Simulation summary

## ZnCu5P (space group P4/mmm)
DFT-r2SCAN results
nearest neighbours (Cu–P): 2.32 Å
nearest neighbours (Cu–Cu): 2.56 Å
nearest neighbours (Cu–Zn): 2.56 Å

## Ga3ZnBa6 (space group P21/m)
DFT-r2SCAN results
nearest neighbours (Ga–Ga): 3.06 Å
nearest neighbours (Ba–Ga): 3.27 Å
nearest neighbours (Ba–Zn): 3.32 Å